rev-vdW-DF2 gives the surface reaction CH3NH2_ads → CH2NH2_ads + H_ads on single-crystal Mo(321) (remark: this method missed its lab check) a forward barrier E_a,fwd, referenced to the adsorbed reactant of 0.63 eV and an E_TS relative to the gas-phase reactant of -0.74 eV.

HISS gives F on O's site in amorphous In-Ga-Zn oxide (In:Ga:Zn = 5:1:6) (at an O site originally bonded to Ga at 1.84 Å, In at 2.06 Å, In at 2.16 Å, Fermi level at the conduction band minimum, against ½F2 and ½O2) (remark: a learned potential made the glass; not checked against measurements; one site in one model; includes a lasting rearrangement of the glass) a defect formation energy, q = +1 of -0.41 eV and a defect formation energy, q = -1 of 0.82 eV.

r2SCAN predicts that a Si dangling bond (backed by two N and one O) with added F near the interface of Si4O5N2 on Si(001) (d_int = 1.9 Å (in a-Si4O5N2, from interface #1)) (remark: one site in one model; shallow levels aren't counted; a lower structure may be missing) has a charge state of lowest formation energy over the whole Si band gap of 0.00 e.

r2SCAN+rVV10 predicts that a vacuum-separated HfO2 (010) slab containing 6 cation planes and constructed from the non-centrosymmetric orthorhombic structure (space group Pca2_1) (polar c axis, 1×2 supercell, clean surfaces) (remark: not checked against measurements) has a polar displacement at the film center normalized to the bulk value (along the bulk polar direction) of 108 %, a magnitude of the in-plane cation–anion polar displacement at the film center of 0.311 Å and a magnitude of the out-of-plane cation–anion polar displacement at the film center of 0.000 Å.

r2SCAN with semicore states gives a Ga atom (bonded to 4 O at 1.83 to 1.87 Å) in a-InGaZnO4 obtained at a quenching rate of 270 K ps⁻¹ (pristine structure from quench run 7) (remark: such values missed their lab check; a learned potential made the glass) a gallium-71 quadrupolar coupling C_Q of -10.0 MHz.

PBE0-D3(BJ)/SMD//B3LYP-D4 predicts that the aqueous cleavage of the Ge-Ge bond of GeH(OH)2-GeH3 (a cluster model of germanium) by HF (3 further explicit waters, etchant at 1 mol/L, an alternative to the lowest path found, direct path with no adduct) (remark: this method missed its lab check; ωB97M-V's barriers for Ge and SiGe are far above those from measured etch rates) has a ΔG‡ at 25 °C (maximum rise in G from the reactants or any prior minimum) of 143.0 kJ mol⁻¹.

transition-state theory on r2SCAN+rVV10 gives the reaction NH3(g) → NH2* + H* (dissociative adsorption) at two bonded surface atoms (bare Si and bare Si) on otherwise H-covered Si(110) (1.25 nm² cell) (remark: this method missed its lab check on barriers) a log10 of the rate in s⁻¹ per unoccupied site for gas-phase reactant at 1 Torr crossing the barrier at 800 °C of 4.8, a log10 of the rate in s⁻¹ per unoccupied site for gas-phase reactant at 1 Torr crossing the barrier at 1000 °C of 4.5, a log10 k_ads→TS (k in s⁻¹) at 400 °C of 6.5, a log10 k_ads→TS (k in s⁻¹) at 600 °C of 8.0, a log10 k_ads→TS (k in s⁻¹) at 800 °C of 9.0 and a log10 k_ads→TS (k in s⁻¹) at 1000 °C of 9.6.

r2SCAN+rVV10 gives the reaction Si-N + HF → Si-F + H-N of one molecule with one Si-N bond in hydrogenated amorphous SiCN with 39 atomic percent hydrogen (simulated as Si36N22C28H54) (for one typical Si–N bond of length 1.73 Å, Si bound to 1 H and 3 N, departing N bound to 3 Si, Si–N–Si angles of 100° and 131° to this bond) (remark: the glass is a bond-switching model; the attacked bond doesn't fully break; a higher saddle may lie on the way) a zero-point correction to E_TS, with the free gas and the empty glass as reference of 0.05 eV.

HSE06 ΔSCF gives an O atom (bonded to 1 H at 1.00 Å and 3 Hf at 2.14 to 2.34 Å; bonded to the added H; 4.2 Å into the amorphous HfO2 from the interface) at interstitial H (charge +1; 4.7 Å into the amorphous HfO2 from the interface) in a stack of amorphous HfO2 on amorphous Al2O3 (remark: atoms' shifts narrowly missed their lab check; one small model of the interface) an O 1s binding energy shift relative to the average inside the defect-free amorphous HfO2 of 1.47 eV.

B2GP-PLYP-D3(BJ)//ωB97X-D3(BJ) predicts that dissociative electron attachment to gas-phase TiCl3(OCH2CF3) forming OCH2CF3⁻ and TiCl3 (remark: not checked against measurements) has a thermochemical threshold E_th(0 K) of 1.75 eV.

HSE06 on r2SCAN geometries predicts that an O atom (neighbours Zn at 2.03 Å (which has 4 O), In at 2.15 Å (5 O), In at 2.21 Å (5 O), In at 2.28 Å (6 O); 2.7 Å from the defect) at an O vacancy (charge 0; the missing O was bonded to 1 In and 3 Zn; nearest metals Zn at 1.7 Å, Zn at 1.8 Å, Zn at 2.1 Å, In at 2.2 Å and Zn at 2.9 Å) in indium zinc oxide (amorphous, 1 In per 5 Zn) (remark: such values missed their lab check; a learned potential made the glass; it may ionize in a larger cell) has a ¹⁷O quadrupole coupling constant (C_Q) of -1.33 MHz and an EFG asymmetry parameter η of 0.81.

HSE06 ΔSCF on r2SCAN+rVV10 geometries predicts that a Cl atom (in Cl3Si; bonded to Si; one of 2 alike) of reacted SiCl4 (split into Cl3Si (on N and Si) and Cl (on Si)) on beta-Si3N4 (0001) (clean surface) (adsorbed at a surface density of 0.67 × 10¹⁴ per cm²) (remark: not checked against measurements; the surface is metastable, as it has a lower form; other products may be lower) has a ΔE_B(Cl 2p3/2) relative to Si-bonded Cl in SiCl4 gas of -1.10 eV.

r2SCAN gives vacancy-assisted cobalt migration in tantalum carbide [Fm-3m, no. 225] (substitutional on the Ta site, paired with a Ta vacancy, chemical potentials limited by the elemental phases or spontaneous vacancy formation, competing compounds neglected) (remark: this method missed its lab check; diffusion in real samples may be far faster) an E_a for diffusion, equilibrium c_v, Ta-rich of 6.89 eV and an E_a for diffusion, equilibrium c_v, C-rich of 6.26 eV.

r2SCAN predicts that a Ga dangling bond with two As and one O back-bond near the Al2O3/Ga-terminated GaAs(001) interface (0.8 Å into the GaAs from interface 1, the upper cation-terminated (001) face of GaAs against Al2O3, total charge 0, reaction: Ga-H → bare Ga + H in a nearby bond) (remark: one path at one site in one model; the bonds that change differ from those named; a higher saddle may be missing; only H's modes are counted; not checked against measurements) has a ZPE correction to the forward barrier (H) of -0.029 eV, a zero-point energy of the transition state minus that of the reactant state, with deuterium of -0.020 eV, a zero-point vibrational energy correction to the reverse activation barrier, ordinary hydrogen (¹H) of -0.035 eV, a zero-point shift of the backward barrier, ²H of -0.025 eV, a ZPE correction to the reaction energy (H) of 0.006 eV and a difference in zero-point energy between products and reactants, with deuterium of 0.004 eV.

rev-vdW-DF2 predicts that the NH(ads) layer on ScSi(010) (Sc/Si-term., c < a < b) (1.16 nm² of surface per periodic cell) (remark: not checked against measurements) has an average formation energy per adsorbate at a coverage of 0.9 nm⁻², relative to gas-phase NH3 and H2 of -0.46 eV, an average formation energy per adsorbate at a coverage of 3.4 nm⁻², relative to gas-phase NH3 and H2 of -0.66 eV and an average formation energy per adsorbate at a coverage of 11.2 nm⁻², relative to gas-phase NH3 and H2 of -0.61 eV.

optB88-vdW//rev-vdW-DF2 gives Ti(NH)Cl4* dissociation to Ti(NH)Cl3* + Cl* on the TiN(100) surface exposing both N and Ti (remark: the same calculation in rev-vdW-DF2 missed its lab check) a forward barrier E_a,fwd, referenced to the adsorbed reactant of 0.50 eV.